Calculated properties

- Ir(111) with a quarter monolayer of O adsorbed at fcc hollows in a (2×2) pattern, surface Ir atom (bonded to H, O and 9 Ir; 1.2 Å below the adsorbate-free surface's top heavy atom; one of 2 alike) beside reacted SiH4 (split into SiH2 (on Ir and O) and 2 × H (on Ir)), at a coverage of 0.98/nm²: RPBE ΔSCF on r2SCAN+rVV10 geometries (remark: its lab check passed, but had no case like this; other products may be lower) Ir 4f7/2 BE (vs. E<sub>F</sub>, one-point calibration to experiment) 60.63 eV, Ir 4f7/2 CLS relative to the substrate component -0.18 eV